{"formula": "La2 Mg1 Pd2", "sg": "P4/mbm", "xc": "DFT-r2SCAN", "average volume per atom [Å3/atom]": 25.1}
{"formula": "Cu1 Ho3 Se7 Si1", "sg": "P63", "xc": "DFT-r2SCAN", "average volume per atom [Å3/atom]": 22.8}
{"formula": "Gd2Co7-type La2Ni7", "xc": "DFT-r2SCAN", "bulk modulus [GPa]": 131}
{"formula": "Cu1 K1 Pu1 S3", "sg": "Cmcm", "xc": "DFT-r2SCAN", "hole mass parallel to the c-axis [mₑ]": 1.1, "hole effective mass along [100] [mₑ]": 4.9, "effective mass of holes in the b direction [mₑ]": 16}
{"formula": "Al3 Co1 Sc6", "sg": "P21/m", "xc": "DFT-r2SCAN", "mean Sc Bader volume [Å^3]": 13.4, "mean Co Bader volume [Å^3]": 28.4, "mean Al Bader volume [Å^3]": 29.5}
{"formula": "Pd8 Sb2 Ti1", "sg": "C2/m", "xc": "DFT-r2SCAN", "per-atom electron population of the occupied Sb(5p) states": 3.2, "occupied Sb 5p band center relative to the Fermi level [eV]": -4.29}
{"formula": "ordered In0.5Ga3.5Sn", "sg": "Cmmm", "xc": "DFT-r2SCAN", "D(E_F) [per eV per atom]": 0.35}
{"formula": "In11 S16", "sg": "P-4m2", "xc": "DFT-r2SCAN", "D(E_F) [per eV per atom]": 0.14}